r²SCAN+U gives Ac2CeK3O6 (C2/m, no. 12) a spin splitting between the valence band edges of 2.74 eV and an E_CBM(opposite spin) − E_CBM of 0.02 eV.